Relaxed structures from a DFT study of In on Si's site near the interface of amorphous SiO2 on amorphous InGaZnO4

They can include metastable forms and reference structures, such as a clean host or a free molecule. Learned potentials proposed many of the starting structures, and made any amorphous part.

A periodic cell (Ga20In21O150Si34Zn20, net moment 1 μB), relaxed in r2SCAN:
245
Lattice="11 0 0 0 11 0 0 0 26.3236" pbc="T T T"
O 4.785 10.292 0.042
Si 9.33 10.068 0.106
O 7.638 9.963 0.184
O 9.787 0.544 0.403
O 6.75 1.884 0.446
O 1.561 7.479 0.511
Zn 8.859 2.13 0.638
O 4.657 3.732 0.602
Zn 0.464 5.784 0.591
O 2.18 2.501 0.739
Ga 6.3 0.147 0.751
O 2.133 10.437 0.807
In 5.422 5.789 0.937
O 9.559 6.023 0.993
O 6.667 7.454 1.152
O 10.018 9.037 1.177
In 8.655 7.569 1.913
Ga 0.936 8.717 1.907
Zn 3.005 3.887 1.992
In 1.909 1.003 2.206
O 9.049 3.232 2.195
O 1.076 4.731 2.188
O 6.068 10.776 2.508
O 4.314 5.407 2.678
Zn 4.633 9.381 2.719
O 2.727 8.461 2.825
Ga 10.703 3.609 2.857
O 10.969 7.473 3.076
O 0.756 10.255 3.125
O 6.012 2.839 3.168
O 0.452 2.009 3.323
O 3.524 10.943 3.325
Zn 7.87 2.481 3.497
O 3.152 2.555 3.461
Zn 3.686 6.999 3.74
O 8.182 8.566 3.669
Ga 5.568 4.509 3.784
O 7.032 5.625 3.879
Zn 0.805 5.908 3.916
Zn 7.411 10.294 3.898
In 5.043 1.213 4.025
Ga 2.258 9.851 4.149
O 8.571 0.824 4.25
O 5.163 8.215 4.247
O 10.384 4.52 4.485
In 10.653 0.615 4.679
In 9.97 8.176 4.789
O 2.439 6.139 4.919
Zn 6.85 7.407 4.859
Ga 2.585 2.239 5.191
In 8.42 4.94 5.344
O 6.157 10.898 5.298
O 1.779 0.59 5.402
O 4.792 4.602 5.451
O 7.301 3.148 5.571
O 2.744 9.021 5.679
O 10.706 9.81 5.729
O 8.593 6.958 5.822
O 4.286 1.922 5.944
Zn 5.021 9.316 5.978
O 0.212 6.972 6.067
O 10.107 1.862 6.331
O 1.89 3.584 6.299
Zn 10.888 3.648 6.321
Ga 3.188 5.014 6.288
In 7.921 1.25 6.388
Ga 1.913 7.548 6.466
Ga 5.654 3.521 6.738
O 6.241 7.963 6.919
O 9.472 4.753 7.215
In 2.054 10.512 7.24
O 8.288 10.457 7.338
O 3.079 6.447 7.411
Ga 10.05 6.579 7.504
Zn 10.136 9.761 7.599
O 4.265 10.197 7.59
Ga 4.537 1.018 7.705
O 6.165 1.879 7.668
O 6.623 4.906 7.653
Ga 7.569 8.844 7.838
O 4.018 3.945 7.909
O 1.556 8.632 8.065
O 2.764 1.309 8.248
Zn 5.736 6.628 8.326
O 9.25 8.089 8.253
O 0.35 0.014 8.421
Zn 10.351 1.656 8.359
Ga 2.385 3.092 8.43
O 8.476 2.222 8.522
Ga 7.997 4.047 8.591
O 0.547 3.237 8.746
O 0.462 6.105 8.717
In 2.32 7.034 9.348
O 4.396 7.68 9.439
Ga 6.823 1.568 9.543
O 6.853 9.239 9.511
O 5.034 0.797 9.714
Ga 10.839 4.676 9.674
O 9.018 5.076 9.733
In 4.767 9.681 9.748
Zn 4.793 4.151 9.859
Zn 0.877 9.763 9.934
O 6.603 3.403 10.029
O 3.063 3.157 10.253
O 6.412 6.263 10.332
O 3.53 5.642 10.643
O 2.814 10.167 10.651
O 10.213 10.437 10.749
In 3.051 1.193 10.839
O 1.33 8.115 10.89
In 8.307 9.704 10.881
O 7.547 0.795 11.069
Ga 8.05 5.943 11.088
Ga 4.884 6.876 11.206
O 9.598 2.597 11.319
O 0.497 5.05 11.369
Zn 2.373 4.391 11.635
O 8.986 7.464 11.577
Ga 10.431 1.021 11.706
O 1.179 1.567 11.826
In 7.555 2.889 12.02
O 4.756 8.641 11.96
In 0.053 7.114 12.163
Zn 10.222 4.006 12.53
O 8.284 4.793 12.479
O 5.56 2.715 12.66
In 2.664 9.082 12.66
O 4.777 5.814 12.811
O 7.503 9.502 12.789
O 3.551 0.978 12.891
O 9.857 0.156 13.328
O 1.881 7.227 13.298
Zn 7.841 0.316 13.486
O 2.547 3.942 13.507
Zn 8.453 7.964 13.523
Ga 5.716 9.243 13.497
Si 4.947 1.49 13.584
O 10.316 8.511 13.636
O 5.889 0.172 13.682
O 1.302 10.335 13.722
O 10.599 5.621 13.839
In 1.765 1.804 13.874
O 8.158 2.147 14.033
O 10.787 2.778 14.028
Si 10.759 10 14.075
In 4.697 4.21 14.305
O 6.595 7.742 14.336
In 1.729 5.621 14.496
O 4.05 9.248 14.479
Si 9.448 2.569 14.931
O 4.583 2.239 14.952
O 6.332 5.138 15.074
Si 9.752 5.471 15.227
Si 6.887 6.564 15.43
O 8.586 6.59 15.352
O 9.129 4.045 15.56
O 3.409 5.543 15.685
O 10.345 10.093 15.651
O 1.88 1.914 15.896
Si 4.038 9.655 16.063
O 9.71 1.584 16.186
O 0.092 5.656 16.213
O 5.383 10.506 16.328
O 2.727 10.477 16.499
O 7.891 10.767 16.494
Si 9.486 0.045 16.625
O 6.497 7.065 16.921
O 4.181 8.363 17.021
Si 2.397 0.977 17.073
Si 6.509 0.17 17.248
O 4.472 3.792 17.184
Si 3.538 5.091 17.239
O 6.285 1.77 17.368
O 2.022 4.838 17.797
Si 0.526 5.45 17.78
Si 5.217 7.432 17.839
O 3.72 1.436 17.918
Si 4.947 2.47 17.965
O 9.928 10.75 18.147
O 1.265 0.912 18.233
O 4.319 6.132 18.194
O 0.511 6.958 18.351
O 10.474 4.509 18.544
O 6.477 10.592 18.764
Si 10.916 0.666 19.047
O 5.816 8.095 19.2
O 10.056 2.013 19.329
O 5.319 2.938 19.481
O 2.562 8.101 19.598
Si 10.289 3.516 19.82
Si 1.137 7.358 19.778
Si 5.886 9.586 19.869
O 4.348 9.909 20.29
O 3.116 3.952 20.462
O 0.277 10.974 20.455
O 1.363 5.991 20.593
O 0.151 8.35 20.574
O 0.633 3.498 20.702
Si 4.695 3.758 20.71
O 9.065 4.047 20.75
O 5.29 5.262 20.878
Si 3.337 8.79 20.852
Si 1.774 4.531 21.123
O 6.719 9.71 21.241
Si 0.62 9.697 21.364
O 4.078 7.598 21.682
O 2.2 9.546 21.723
O 4.928 2.944 22.084
Si 5.036 6.346 22.055
Si 8.798 3.912 22.341
O 6.502 6.905 22.398
O 7.513 2.985 22.601
O 1.922 4.673 22.715
O 8.918 7.994 22.85
O 10.843 9.807 22.753
Si 6.753 10.302 22.769
O 6.064 0.764 22.873
Si 6.083 2.359 23.044
O 10.15 3.372 23.036
O 8.538 5.366 23.07
O 8.334 10.557 23.079
Si 7.856 6.851 23.238
O 4.38 5.537 23.324
Si 9.439 9.437 23.419
O 6.101 9.291 23.823
Si 2.932 5.046 23.909
O 5.745 2.795 24.566
Si 10.585 3.414 24.606
O 2.377 6.349 24.71
O 0.765 2.336 24.831
O 2.99 3.697 24.816
O 7.572 6.907 24.841
O 9.687 9.383 25.002
O 3.022 0.921 25.126
O 2.859 9.079 25.075
O 10.922 4.913 25.175
Si 2.272 2.36 25.447
O 9.156 3.15 25.365
In 8.713 5.248 25.645
Si 2.767 7.569 25.71
In 6.193 8.444 25.657
Si 3.179 10.47 25.896
Si 5.952 3.182 26.123
O 4.317 7.263 26.193
O 6.874 4.533 26.292

A periodic cell (Ga20In21O150Si34Zn20, charge -1), relaxed in r2SCAN:
245
Lattice="11 0 0 0 11 0 0 0 26.3236" pbc="T T T"
O 4.785 10.3 0.037
Si 9.32 10.06 0.099
O 7.63 9.963 0.175
O 9.777 0.543 0.354
O 6.747 1.883 0.441
O 1.554 7.483 0.512
Zn 8.856 2.123 0.645
O 4.652 3.734 0.603
Zn 0.464 5.785 0.596
O 2.178 2.506 0.737
Ga 6.298 0.148 0.757
O 2.132 10.454 0.801
In 5.425 5.788 0.955
O 9.561 6.03 0.99
O 6.684 7.444 1.15
O 10.01 9.047 1.183
In 8.67 7.566 1.94
Ga 0.93 8.717 1.924
Zn 2.993 3.892 2.007
In 1.913 1.012 2.212
O 9.03 3.23 2.192
O 1.065 4.73 2.185
O 6.08 10.776 2.51
O 4.308 5.402 2.679
Zn 4.64 9.386 2.736
O 2.71 8.468 2.823
Ga 10.688 3.609 2.854
O 10.938 7.476 3.075
O 0.755 10.265 3.119
O 6.007 2.839 3.163
O 0.425 2 3.296
O 3.531 10.944 3.31
O 3.144 2.546 3.456
Zn 7.866 2.483 3.518
Zn 3.677 7.004 3.733
O 8.176 8.573 3.679
Ga 5.565 4.506 3.792
O 7.03 5.625 3.874
Zn 0.776 5.91 3.934
Zn 7.41 10.3 3.927
In 5.043 1.213 4.034
O 5.16 8.202 4.229
Ga 2.256 9.872 4.151
O 8.575 0.828 4.267
O 10.359 4.524 4.47
In 10.661 0.623 4.692
In 9.958 8.19 4.808
O 2.428 6.145 4.892
Zn 6.837 7.402 4.872
Ga 2.601 2.256 5.207
O 6.132 10.881 5.295
O 1.796 0.6 5.393
In 8.407 4.94 5.356
O 4.791 4.608 5.453
O 7.301 3.141 5.563
O 2.773 9.035 5.663
O 10.756 9.808 5.723
O 8.586 6.959 5.823
O 4.304 1.933 5.946
O 0.209 6.96 6.045
Zn 5.002 9.308 5.987
O 1.875 3.624 6.223
O 10.133 1.877 6.336
Zn 10.909 3.667 6.322
Ga 3.178 5.019 6.291
In 7.951 1.268 6.42
Ga 1.914 7.561 6.422
Ga 5.644 3.518 6.745
O 6.238 7.955 6.9
O 9.475 4.745 7.205
O 8.331 10.419 7.24
In 2.079 10.533 7.247
O 3.112 6.495 7.354
Ga 10.058 6.569 7.506
Zn 10.183 9.748 7.609
O 4.263 10.205 7.599
Ga 4.556 1.018 7.735
O 6.181 1.88 7.679
O 6.627 4.897 7.659
Ga 7.583 8.839 7.796
O 4.005 3.946 7.895
O 1.519 8.647 8.011
O 2.786 1.337 8.249
O 9.258 8.087 8.239
Zn 5.701 6.648 8.348
O 0.375 0.03 8.423
Zn 10.401 1.686 8.372
O 8.504 2.201 8.518
Ga 2.442 3.107 8.576
Ga 8.013 4.036 8.6
O 0.46 6.116 8.698
O 0.596 3.265 8.774
In 2.314 7.087 9.291
O 4.409 7.718 9.438
O 6.886 9.262 9.465
Ga 6.852 1.546 9.576
O 5.076 0.777 9.73
Ga 10.888 4.707 9.716
O 9.04 5.076 9.731
Zn 4.854 4.186 9.843
In 4.801 9.671 9.794
O 6.652 3.39 10.019
Zn 0.915 9.817 9.973
O 3.171 3.139 10.344
O 3.452 5.642 10.325
O 6.36 6.211 10.355
O 2.846 10.184 10.679
O 10.214 10.434 10.723
In 3.106 1.197 10.936
O 1.332 8.138 10.884
In 8.344 9.623 10.857
O 7.605 0.766 11.089
Ga 8.028 5.931 11.074
O 9.62 2.608 11.317
Ga 4.78 6.744 11.262
O 0.557 5.078 11.393
O 8.977 7.458 11.539
Ga 10.419 1.01 11.698
O 1.178 1.492 11.828
Zn 2.682 4.575 11.758
In 7.583 2.908 12.027
O 4.721 8.566 11.994
In 0.055 7.1 12.147
Zn 10.291 4.005 12.524
O 8.296 4.809 12.481
O 5.587 2.619 12.572
O 4.45 5.583 12.662
In 2.656 9.063 12.675
O 7.454 9.456 12.729
O 3.549 0.971 12.987
O 9.825 0.126 13.303
Zn 7.804 0.307 13.345
O 1.838 7.24 13.326
Zn 8.427 7.952 13.507
Ga 5.697 9.204 13.506
Si 4.981 1.496 13.608
O 2.445 3.874 13.555
O 10.279 8.492 13.611
O 5.881 0.139 13.715
O 1.276 10.302 13.73
O 10.59 5.605 13.845
In 1.736 1.816 13.879
O 8.13 2.12 14.023
O 10.752 2.732 14.022
Si 10.73 9.978 14.058
In 4.756 4.292 14.226
O 6.623 7.753 14.39
In 1.745 5.602 14.484
O 4.041 9.217 14.511
O 4.697 2.336 14.941
Si 9.413 2.543 14.922
O 6.351 5.147 15.17
Si 9.754 5.447 15.231
O 8.611 6.582 15.4
Si 6.918 6.572 15.483
O 9.12 4.022 15.557
O 10.309 10.068 15.636
O 3.413 5.558 15.698
O 1.903 1.882 15.906
Si 4.032 9.637 16.086
O 9.676 1.56 16.184
O 0.098 5.619 16.216
O 5.356 10.521 16.348
O 2.713 10.44 16.539
O 7.875 10.729 16.537
Si 9.467 0.02 16.619
O 6.538 7.097 16.975
Si 2.403 0.953 17.088
O 4.2 8.361 17.061
O 4.457 3.779 17.218
Si 3.548 5.09 17.238
Si 6.495 0.16 17.265
O 6.294 1.762 17.394
O 2.033 4.845 17.819
Si 0.531 5.433 17.777
O 3.731 1.407 17.929
Si 5.234 7.423 17.869
Si 4.946 2.457 17.973
O 9.944 10.731 18.136
O 4.34 6.119 18.205
O 1.276 0.912 18.259
O 0.491 6.942 18.354
O 10.484 4.49 18.55
O 6.448 10.581 18.784
Si 10.916 0.65 19.044
O 10.053 1.994 19.335
O 5.804 8.079 19.251
O 5.314 2.913 19.501
O 2.542 8.091 19.603
Si 10.29 3.498 19.82
Si 1.119 7.343 19.777
Si 5.868 9.579 19.892
O 4.329 9.899 20.318
O 3.108 3.942 20.477
O 0.263 10.955 20.457
O 1.349 5.981 20.599
O 0.131 8.332 20.579
O 0.627 3.484 20.716
Si 4.687 3.743 20.717
O 9.061 4.029 20.746
O 5.287 5.246 20.885
Si 3.317 8.773 20.86
Si 1.765 4.523 21.13
O 6.705 9.717 21.261
Si 0.602 9.68 21.366
O 4.054 7.577 21.688
O 2.178 9.523 21.734
O 4.917 2.935 22.096
Si 5.026 6.335 22.055
Si 8.79 3.902 22.336
O 6.488 6.904 22.393
O 7.506 2.973 22.598
O 1.913 4.678 22.722
O 8.902 7.987 22.84
O 10.825 9.797 22.755
Si 6.74 10.299 22.789
O 6.052 0.76 22.906
O 10.14 3.368 23.04
Si 6.076 2.357 23.054
O 8.524 5.359 23.051
O 8.321 10.55 23.101
Si 7.843 6.841 23.231
O 4.378 5.528 23.329
Si 9.424 9.423 23.424
O 6.087 9.279 23.833
Si 2.928 5.047 23.914
O 5.745 2.811 24.571
Si 10.579 3.417 24.608
O 2.381 6.354 24.714
O 0.762 2.341 24.829
O 2.987 3.698 24.816
O 7.564 6.894 24.833
O 9.675 9.348 25.005
O 3.021 0.925 25.118
O 2.861 9.081 25.079
O 10.918 4.918 25.171
Si 2.269 2.362 25.448
O 9.154 3.155 25.373
In 8.707 5.25 25.655
Si 2.767 7.573 25.719
In 6.194 8.439 25.67
Si 3.18 10.477 25.896
Si 5.949 3.185 26.132
O 4.316 7.264 26.207
O 6.874 4.533 26.305

A periodic cell (Ga20In21O150Si34Zn20, charge -1), relaxed in r2SCAN:
245
Lattice="11 0 0 0 11 0 0 0 26.3236" pbc="T T T"
O 6.863 4.551 0.008
O 4.777 10.296 0.048
O 7.657 9.976 0.129
Si 9.352 10.08 0.071
O 9.785 0.56 0.384
O 6.732 1.9 0.429
O 1.554 7.49 0.519
O 4.634 3.764 0.627
Zn 0.463 5.797 0.604
Ga 6.313 0.155 0.722
Zn 8.851 2.133 0.676
O 2.164 2.514 0.753
O 2.12 10.453 0.814
In 5.416 5.817 0.965
O 9.558 6.049 1.003
O 6.666 7.482 1.175
O 10.019 9.055 1.163
In 8.666 7.594 1.939
Ga 0.926 8.746 1.92
Zn 2.991 3.909 2.008
In 1.897 1.027 2.219
O 9.033 3.265 2.204
O 1.065 4.759 2.208
O 6.078 10.801 2.478
O 4.297 5.442 2.691
Zn 4.623 9.418 2.695
O 2.689 8.497 2.831
Ga 10.68 3.649 2.883
O 10.927 7.514 3.09
O 0.739 10.291 3.137
O 6.003 2.893 3.154
O 0.431 2.044 3.318
O 3.522 10.959 3.316
O 3.144 2.556 3.445
Zn 7.862 2.545 3.535
Zn 3.656 7.037 3.737
O 8.17 8.599 3.683
Ga 5.561 4.555 3.797
O 7.025 5.678 3.895
Zn 0.78 5.949 3.928
Zn 7.408 10.338 3.89
In 5.034 1.255 3.995
O 5.135 8.252 4.208
Ga 2.246 9.895 4.168
O 8.572 0.861 4.251
O 10.337 4.59 4.49
In 10.659 0.654 4.691
In 9.954 8.23 4.82
O 2.409 6.204 4.917
Zn 6.818 7.451 4.856
Ga 2.585 2.275 5.197
O 6.129 10.925 5.256
O 1.792 0.613 5.398
In 8.384 5.008 5.404
O 7.313 3.191 5.531
O 4.776 4.668 5.455
O 2.708 9.054 5.699
O 10.683 9.861 5.764
O 4.306 1.988 5.911
O 8.573 7.029 5.873
Zn 4.984 9.361 5.926
O 0.181 7.013 6.1
O 1.863 3.66 6.18
O 10.127 1.945 6.302
Zn 10.903 3.737 6.323
Ga 3.15 5.046 6.285
In 7.952 1.305 6.38
Ga 1.884 7.589 6.484
Ga 5.632 3.555 6.722
O 6.186 7.981 6.861
O 9.46 4.808 7.27
O 8.255 10.479 7.291
In 2.054 10.567 7.286
O 3.006 6.463 7.419
Ga 10.019 6.654 7.541
O 4.254 10.251 7.525
O 6.192 1.912 7.614
O 6.647 4.942 7.593
Ga 4.555 1.065 7.679
Zn 10.113 9.846 7.657
Ga 7.528 8.862 7.757
O 4.021 3.979 7.907
O 1.513 8.672 8.108
O 2.794 1.399 8.193
Zn 10.43 1.751 8.321
Zn 5.668 6.656 8.304
O 9.2 8.16 8.296
O 0.356 0.088 8.423
O 8.528 2.222 8.479
Ga 2.462 3.147 8.616
Ga 8.001 4.051 8.562
O 0.612 3.338 8.748
O 0.337 6.205 8.811
In 2.244 7.062 9.377
O 4.362 7.705 9.419
O 6.82 9.2 9.444
Ga 6.869 1.517 9.49
O 5.124 0.774 9.657
Ga 10.831 4.71 9.749
In 4.74 9.681 9.658
O 6.683 3.373 9.922
Zn 4.875 4.164 9.854
O 8.969 4.917 9.899
Zn 0.975 9.725 9.99
O 6.306 6.21 10.273
O 3.201 3.13 10.37
O 3.422 5.64 10.38
O 2.84 10.232 10.412
O 10.237 10.284 10.658
In 8.366 9.48 10.751
O 7.776 0.731 10.95
In 3.123 1.169 10.912
Ga 7.9 5.87 11.11
O 1.39 8.09 11.109
Ga 4.752 6.788 11.198
O 9.878 2.606 11.368
O 0.577 5.059 11.371
Ga 10.451 0.861 11.621
O 8.97 7.305 11.56
O 1.203 1.332 11.849
In 7.858 2.808 11.806
Zn 2.809 4.601 11.886
O 4.567 8.55 12.039
O 5.776 2.466 12.248
In 0.085 6.905 12.325
Zn 0.078 3.664 12.646
O 7.599 4.762 12.563
O 4.563 5.567 12.627
O 7.371 9.372 12.606
In 2.583 8.743 12.927
O 3.638 1.072 12.963
Zn 7.808 0.229 13.195
O 9.807 10.991 13.204
O 2.049 3.734 13.399
Zn 8.39 7.948 13.39
Si 5.112 1.575 13.461
O 1.848 6.908 13.512
Ga 5.571 9.291 13.471
In 5.786 4.319 13.631
O 5.905 0.152 13.679
O 10.273 8.408 13.65
O 1.27 10.208 13.773
In 1.774 1.581 13.909
O 8.144 2.048 13.865
O 10.567 5.436 13.943
Si 10.701 9.909 14.055
O 10.778 2.47 14.164
O 6.307 7.873 14.41
O 3.948 9.271 14.608
O 5.101 2.654 14.654
In 1.868 5.277 14.81
O 8.274 6.476 14.763
Si 9.34 2.473 14.887
Si 9.505 5.439 15.151
O 8.919 3.965 15.399
Si 6.855 6.857 15.489
O 6.08 5.403 15.616
O 10.272 10.1 15.611
O 2.285 1.702 15.836
O 3.574 5.82 15.752
O 9.467 1.554 16.213
Si 4.06 9.617 16.201
O 5.306 10.639 16.323
O 9.938 6.111 16.547
Si 9.407 0 16.625
O 1.051 4.618 16.569
Si 4.705 5.208 16.632
O 7.838 10.607 16.563
O 2.745 10.305 16.837
O 6.951 7.488 16.968
O 4.575 3.696 17.075
Si 2.502 0.899 17.174
O 4.478 8.383 17.168
Si 6.49 0.151 17.27
O 6.365 1.755 17.417
Si 0.093 5.472 17.494
Si 5.618 7.533 17.925
O 3.795 1.415 18.038
Si 5.014 2.464 17.984
O 5.075 6.02 17.996
O 9.956 10.758 18.119
O 1.251 1.045 18.194
O 0.785 6.777 18.18
O 10.374 4.592 18.652
O 6.42 10.582 18.787
Si 10.919 0.708 19.008
O 10.036 2.027 19.337
O 6.037 8.082 19.384
O 5.369 3.003 19.478
Si 1.247 7.25 19.625
O 2.703 7.966 19.561
Si 10.25 3.536 19.844
Si 5.939 9.609 19.96
O 0.222 8.313 20.314
O 4.384 9.84 20.346
O 3.085 3.891 20.439
O 0.307 10.959 20.382
O 1.382 5.976 20.599
O 0.591 3.493 20.741
Si 4.668 3.756 20.703
O 9.019 4.015 20.803
Si 3.354 8.711 20.846
O 5.219 5.27 20.905
Si 1.762 4.508 21.114
Si 0.608 9.618 21.21
O 6.776 9.833 21.305
O 2.169 9.469 21.639
O 4.063 7.58 21.774
O 4.919 2.927 22.072
Si 5.019 6.324 22.108
Si 8.785 3.906 22.389
O 6.494 6.872 22.426
O 10.8 9.701 22.589
O 7.489 3.004 22.674
O 1.949 4.662 22.707
O 8.876 7.998 22.87
Si 6.774 10.349 22.852
O 6.06 0.791 23.005
Si 6.051 2.392 23.087
O 10.137 3.36 23.076
O 8.545 5.365 23.125
O 8.355 10.585 23.169
Si 7.84 6.842 23.274
O 4.395 5.511 23.388
Si 9.457 9.43 23.4
O 6.105 9.288 23.842
Si 2.921 5.043 23.925
O 5.682 2.87 24.588
Si 10.575 3.408 24.641
O 2.365 6.359 24.71
O 2.957 3.702 24.841
O 0.746 2.319 24.856
O 7.561 6.909 24.875
O 9.789 9.408 24.975
O 3.016 0.929 25.139
O 2.847 9.088 25.083
O 10.926 4.905 25.203
O 9.145 3.159 25.404
Si 2.254 2.361 25.466
In 8.705 5.248 25.677
Si 2.755 7.576 25.714
In 6.184 8.446 25.676
Si 3.169 10.478 25.907
Si 5.926 3.212 26.148
O 4.306 7.274 26.202

A periodic cell (Ga20In21O150Si34Zn20, net moment 1 μB), relaxed in HSE06:
245
Lattice="11 0 0 0 11 0 0 0 26.3236" pbc="T T T"
O 6.886 4.555 0.032
O 4.766 10.319 0.033
O 7.652 9.968 0.149
Si 9.345 10.086 0.072
O 9.78 0.555 0.406
O 6.73 1.893 0.428
O 1.568 7.487 0.518
Zn 8.855 2.147 0.585
O 4.653 3.758 0.586
Zn 0.447 5.803 0.594
Ga 6.296 0.147 0.716
O 2.167 2.491 0.726
O 2.135 10.441 0.808
In 5.405 5.806 0.934
O 9.543 6.044 1.004
O 6.663 7.463 1.12
O 10.017 9.047 1.147
In 8.64 7.613 1.861
Ga 0.949 8.725 1.901
Zn 2.998 3.873 1.979
In 1.908 0.999 2.196
O 9.066 3.212 2.177
O 1.058 4.723 2.188
O 6.067 10.769 2.476
O 4.322 5.407 2.675
Zn 4.628 9.384 2.718
O 2.741 8.466 2.824
Ga 10.704 3.594 2.862
O 10.987 7.486 3.066
O 0.762 10.253 3.114
O 6.004 2.82 3.187
O 0.454 1.995 3.322
O 3.52 10.943 3.334
O 3.138 2.537 3.446
Zn 7.865 2.464 3.447
O 8.175 8.553 3.639
Zn 3.675 6.996 3.748
Ga 5.551 4.492 3.784
O 7.016 5.593 3.899
Zn 0.793 5.903 3.905
Zn 7.415 10.295 3.862
In 5.04 1.195 4.018
Ga 2.254 9.848 4.144
O 8.562 0.83 4.24
O 5.161 8.21 4.256
O 10.367 4.5 4.495
In 10.641 0.617 4.665
In 9.959 8.164 4.75
Zn 6.851 7.386 4.835
O 2.428 6.122 4.916
Ga 2.567 2.206 5.171
In 8.415 4.918 5.331
O 6.166 10.89 5.275
O 1.75 0.563 5.401
O 4.766 4.567 5.441
O 7.286 3.151 5.601
O 2.692 9.005 5.676
O 10.596 9.821 5.694
O 8.597 6.934 5.789
O 4.262 1.873 5.917
O 0.193 6.982 6.038
Zn 5.047 9.303 5.978
O 10.079 1.855 6.317
O 1.869 3.551 6.271
Ga 3.164 4.985 6.281
In 7.906 1.242 6.363
Zn 10.863 3.645 6.35
Ga 1.894 7.524 6.466
Ga 5.643 3.512 6.731
O 6.243 7.963 6.959
O 9.405 4.76 7.248
In 2.04 10.478 7.234
O 3.031 6.41 7.413
O 8.228 10.498 7.402
Ga 10.006 6.599 7.451
Zn 10.084 9.787 7.57
O 4.259 10.162 7.578
Ga 4.527 0.977 7.662
O 6.139 1.852 7.653
O 6.548 4.886 7.71
O 3.981 3.896 7.857
Ga 7.545 8.865 7.88
O 1.537 8.613 8.065
O 2.763 1.256 8.224
O 9.222 8.1 8.222
Zn 10.343 1.639 8.334
Ga 2.37 3.036 8.399
Zn 5.665 6.664 8.368
O 0.34 10.988 8.408
O 8.471 2.221 8.531
Ga 7.958 4.037 8.589
O 0.535 3.241 8.717
O 0.369 6.099 8.674
In 2.241 6.995 9.348
Ga 6.81 1.518 9.502
O 4.314 7.683 9.489
O 6.855 9.208 9.572
O 5.053 0.72 9.718
Zn 4.815 4.147 9.747
Ga 10.78 4.677 9.659
In 4.76 9.632 9.753
O 8.938 4.95 9.878
Zn 0.831 9.683 9.918
O 6.599 3.334 10.011
O 3.117 3.047 10.185
O 6.295 6.232 10.343
O 3.475 5.584 10.469
O 2.833 10.112 10.711
O 10.177 10.411 10.716
In 3.07 1.126 10.827
O 1.247 8.061 10.899
O 7.649 0.81 11.021
In 8.304 9.639 10.95
Ga 7.929 5.946 11.116
O 0.557 5.078 11.264
Ga 4.755 6.763 11.276
O 9.873 2.66 11.449
Zn 2.417 4.315 11.471
O 8.924 7.397 11.639
Ga 10.48 0.94 11.713
O 1.234 1.417 11.843
In 7.866 2.816 11.834
O 4.731 8.544 12.064
In 0.074 7.005 12.258
O 5.771 2.619 12.539
O 7.647 4.78 12.513
Zn 10.947 3.852 12.73
In 2.648 9.055 12.672
O 7.47 9.476 12.842
O 3.626 1.073 12.904
O 4.617 5.731 12.886
O 9.844 0.085 13.296
O 2.092 3.856 13.296
O 1.917 7.231 13.306
Si 5.054 1.49 13.497
Zn 7.848 0.286 13.558
Zn 8.488 7.94 13.588
O 10.35 8.496 13.635
Ga 5.709 9.143 13.594
O 10.344 5.54 13.659
O 5.887 0.155 13.765
In 5.993 4.481 13.757
O 1.312 10.328 13.774
In 1.788 1.712 13.893
O 8.185 2.161 13.978
In 2.843 5.628 14.066
Si 10.762 9.978 14.097
O 10.84 2.54 14.189
O 6.689 7.754 14.52
O 5.01 2.685 14.627
O 4.071 9.183 14.59
Si 9.428 2.545 14.971
Si 9.853 5.463 15.19
O 9.154 4.048 15.505
O 6.498 5.235 15.513
O 8.749 6.652 15.453
O 10.295 10.117 15.65
Si 7.096 6.682 15.695
O 2.44 1.774 15.787
O 3.606 5.849 15.851
O 0.154 5.611 16.142
Si 4.079 9.573 16.181
O 9.558 1.573 16.251
O 5.341 10.568 16.359
O 7.853 10.698 16.581
Si 9.439 0.022 16.672
O 2.75 10.328 16.692
Si 2.535 0.898 17.108
O 4.405 3.705 17.175
O 6.749 7.23 17.167
O 4.363 8.341 17.167
Si 6.477 0.156 17.316
Si 3.658 5.128 17.256
O 6.277 1.761 17.415
Si 0.614 5.466 17.68
O 2.127 4.915 17.805
O 1.218 1.038 18.035
Si 4.944 2.47 18.033
Si 5.37 7.4 18.004
O 3.774 1.356 18.069
O 9.959 10.749 18.167
O 4.555 6.036 18.276
O 0.538 6.964 18.298
O 10.591 4.506 18.493
O 6.419 10.563 18.815
Si 10.976 0.71 18.986
O 10.11 2.032 19.322
O 5.854 8.066 19.407
O 5.34 2.998 19.514
O 2.571 8.075 19.618
Si 1.117 7.369 19.734
Si 10.361 3.548 19.773
Si 5.873 9.591 19.969
O 0.469 0.013 20.348
O 4.333 9.887 20.383
O 3.151 4.075 20.483
O 0.132 8.405 20.485
O 1.289 6.034 20.616
O 0.68 3.513 20.696
Si 4.714 3.817 20.738
O 9.118 4.074 20.689
Si 3.316 8.752 20.892
O 5.37 5.283 20.955
Si 1.775 4.591 21.12
Si 0.628 9.725 21.293
O 6.728 9.802 21.309
O 4.039 7.566 21.736
O 2.166 9.489 21.757
O 4.914 2.968 22.095
Si 5.046 6.362 22.11
Si 8.811 3.96 22.27
O 7.513 3.047 22.536
O 6.477 6.984 22.477
O 10.777 9.913 22.629
O 1.922 4.719 22.716
O 8.912 8.059 22.842
Si 6.741 10.373 22.834
O 6.068 0.834 22.942
Si 6.101 2.43 23.038
O 10.14 3.416 23.009
O 8.55 5.422 22.97
Si 7.883 6.886 23.22
O 8.312 10.616 23.166
O 4.389 5.538 23.368
Si 9.443 9.501 23.395
Si 2.93 5.051 23.916
O 6.064 9.363 23.868
O 5.797 2.902 24.556
Si 10.561 3.451 24.575
O 2.377 6.34 24.739
O 0.73 2.368 24.829
O 2.968 3.69 24.806
O 7.63 6.915 24.831
O 9.761 9.436 24.969
O 2.976 0.918 25.11
O 2.847 9.082 25.078
O 10.886 4.939 25.172
O 9.13 3.186 25.328
Si 2.24 2.361 25.432
In 6.203 8.436 25.635
In 8.707 5.265 25.662
Si 2.767 7.576 25.712
Si 3.167 10.479 25.886
Si 5.96 3.216 26.127
O 4.319 7.279 26.191
